DFT results

We ran rev-vdW-DF2 on the (11-20) face of HfTaCN (R3m, #160) (4.7 Å film) and found that its computed Eg is 0.00 eV.
When a N-on-O substitution (N_O) (next to 1 Ir) in Ba2IrO4 (I4/mmm, #139) (1 in 20) is calculated with DFT (LDA), the density of states within about 0.4 eV of the Fermi energy is 0.465 states/eV per atom.
When a Sn-on-Mg substitution (Sn_Mg) (site 2 of 2) in ordered MgGe0.5Si0.5O3 (R3, #146) (1 in 8) is calculated with DFT (LDA), the computed max. energy gap near EF is 2.627 eV and the computed ε(lowest unoccupied) − ε(highest occupied) is 2.031 eV.
When a Sb-on-Ge substitution (Sb_Ge) (site 1 of 6) in Sn5SiGe6 (P3m1, #156) (16.7% Sb) is calculated with optB88-vdW, the computed ε(lowest unoccupied) − ε(highest occupied) is 0.000 eV.